[PBEsol on HSE06 geometries] monoclinic hafnium(IV) oxide (P21/c), complex formed by a Sc dopant on a Hf site and a Ta dopant on a Hf site, charge +1, spin 1/2, about C1 symmetry, nucleus: Hf with 7 O at 2.04 to 2.24 Å, 2.24 Å from the atom with the most spin: integrated spin magnetization in the atom's Voronoi volume = -0.009 electrons
[r2SCAN on HSE06 geometries] 4H-carborundum, complex formed by a P dopant on a Si site and a Ti dopant on a Si site, 4H polytype, charge 0, spin 1/2, on the quasi-cubic site of Si and the quasi-cubic site of Si, about C1 symmetry, nucleus: Si with 4 C at 1.87 to 1.90 Å, 3.03 Å from the atom with the most spin: integrated spin magnetization in the atom's Voronoi volume = 0.014 electrons